1. Ni3GeSi, film with its surfaces parallel to the (11-20) planes, thickness: approx. 8 Å, indexing: ordered cell: PBEsol density of states within about 0.2 eV of the Fermi energy 0.527 states/eV per atom
2. trigonal Mg7In2 (P-31m, No. 162), neutral interstitial H, 27-atom supercell: MS2 density of states within about 0.4 eV of the Fermi energy 0.387 states/eV per atom
3. HfPtNiZn (I-4m2), (100) surface, 5.9 Å film: PBEsol vacuum work function 4.25 eV
4. hexagonal MoIr3 (P6_3/mmc, No. 194), In atom occupying a Mo lattice site, doped with 25% indium: r2SCAN unit-cell parameter a 5.538 Å, unit cell dimension c 4.431 Å, average of the 12 shortest interatomic distances from the doping site 2.785 Å, per-atom volume change ΔV/V_0 1.790 %
5. orthorhombic AgRhF4 (Cmmm, No. 65), Pd atom occupying a Rh lattice site, doped with 25% palladium: r2SCAN+rVV10 largest local magnetic moment (spin contribution) 1.025 μB
6. tetragonal Rb2NaScBr6 (I4/m, No. 87): revM06 theoretical max. energy gap near E_F 6.545 eV, theoretical HOMO-LUMO energy gap ΔE_HL 6.545 eV
7. trigonal Ta2WMoN4 (P3m1, No. 156), neutral antisite Ta on the Mo sublattice, 32-atom supercell: r2SCAN avg. 1NN radial relaxation around the defect (+ outward, − inward) -0.005 Å, maximum atomic displacement in the host lattice 0.043 Å
8. tetragonal CaNbPd6 (P4/mmm, No. 123), neutral vacant Pd site (next to 2 Ca, 2 Nb and 8 Pd), 32-atom supercell: OFR2 (remark: doubtful) density of states within about 0.4 eV of the Fermi energy 0.400 states/eV per atom
9. triclinic BiO2 (bismuth dioxide) (P-1, No. 2), Re atom occupying a Bi lattice site (6-fold site), 1/12 substitution: r2SCAN+D3(BJ) substitution energy E_sub -3.49 eV
10. tetragonal AgHg2AlTe4 (I-42m, No. 121): BLYP VRH shear modulus G 13.52 GPa, E_VRH 35.23 GPa, elastic stiffness coefficient c11 41.58 GPa, elastic stiffness coefficient c12 23.74 GPa, elastic stiffness coefficient c13 24.30 GPa
11. (101) tetragonal W3B2 surface (P4/mbm, No. 127), film thickness 9.7 Å: optPBE-vdW density of states within about 0.2 eV of the Fermi energy 0.582 states/eV per atom
12. ZrP2O7 (Pnnm), As substituting for P, 1 in 8: PBEsol (remark: doubtful: two programs disagree under PBEsol) substitution energy E_sub 3.98 eV
13. orthorhombic InGaAlSb3 (Amm2, No. 38), Si atom occupying an Al lattice site, 1/4 substitution: PBEsol+D3(BJ) density of states within about 0.4 eV of the Fermi energy 0.384 states/eV per atom
14. Mg2Al2S2Se3 (P-3m1): r2SCAN+D3(BJ) theoretical energy gap 2.06 eV
15. (100) tetragonal MnCu4S5 surface (I-4, No. 82), film thickness 8.1 Å: MACE-MPA-0 (machine-learned potential) E_surf 0.42 J/m²
16. CdClI, F atom occupying a Cl lattice site in a sheet, 1/12 substitution: r2SCAN+SOC (remark: doubtful: it includes the strain energy of another functional's geometry) substitution energy E_sub -1.42 eV
17. orthorhombic ordered PbS0.25Se0.75 (Imm2, No. 44), neutral antisite Pb on the Se sublattice (site 2 of 2), 32 atoms per supercell, pure elements as reference: HSE06 (remark: doubtful: it includes the strain energy of another functional's geometry) E_f 3.30 eV
18. tetragonal ScTa2VRu4 (P4/mmm, No. 123): PET-OMat-S (machine-learned potential) mixing enthalpy with respect to P4/mmm ScV3Ru4 and P4/mmm ScTa3Ru4 -0.284 meV per atom
19. orthorhombic Al4ZrSiO10 (Amm2, No. 38): HSE06 hole eff. mass (directional harmonic avg.) 1.234 m₀
20. MgPb7Se8 (C2/m): PBEsol hole eff. mass (directional harmonic avg.) 0.240 m₀
21. monoclinic As4SeS3Br4 (Cm, No. 8): rVV10 hole eff. mass (directional harmonic avg.) 1.526 m₀
22. (100) tetragonal UAsTe surface (P4/nmm, No. 129), film thickness 6.1 Å: PBEsol E_surf 1.12 J/m²
23. L12-ordered Au3Cu, vanadium atom occupying an Au lattice site, 1/24 substitution: r2SCAN unit-cell parameter a 4.006 Å, average of the 12 shortest interatomic distances from the doping site 2.797 Å, per-atom volume change ΔV/V_0 -0.436 %
24. tetragonal yttrium disilicide, Rh atom occupying a Si lattice site, 1/20 substitution: HSE06 density of states within about 0.4 eV of the Fermi energy 0.347 states/eV per atom
25. CuBC4N4 (P-43m), W substituting for Cu, 1 in 4: r2SCAN substitution energy E_sub 3.44 eV
26. (010) monoclinic Cs4PtO4 surface (C2/m, No. 12), film thickness 9.9 Å: HSE06 conduction band minimum below the vacuum level 3.77 eV
27. hexagonal Sb2Te, Nb atom occupying a Sb lattice site (site 3 of 3), 1/24 substitution: PBEsol (remark: doubtful: it includes the strain energy of another functional's geometry) substitution energy E_sub 2.27 eV
28. (110) orthorhombic HfZrCoNi surface (Amm2, No. 38), film thickness 3.8 Å: HSE06 vacuum work function 3.81 eV
29. Ca2IrNi4Sb3 (C222), Ge substituting for Sb (4-fold site), 1 in 9: HSE06 (remark: doubtful: it includes the strain energy of another functional's geometry) substitution energy E_sub 0.30 eV
30. triclinic HfTa2Pt2S10 (P-1, No. 2): r2SCAN+D3(BJ) unit-cell parameter a 3.480 Å, lattice parameter b 6.761 Å, unit cell dimension c 13.27 Å
31. SbTe (P-3m1), Co substituting for Sb (site 1 of 3), 1 in 18: SOGGA theoretical HOMO-LUMO energy gap ΔE_HL 0.000 eV
32. CuCoNiS4 (Imma), neutral Cu-on-Ni antisite, 28-atom cell, from the pure elements: r2SCAN E_f 1.35 eV